First-principles data

Task: estimate the r2SCAN+rVV10 result for Ni(111) slab, initially bare, with S surface coverage of 14.4 atoms per square nanometre (0.62 nm² cell) (remark: a rebuilt layer, which a real surface needn't reach; its electronic state is in doubt; this method missed its lab check on level shifts).
Answer: change in work function from the unmodified surface 0.26 eV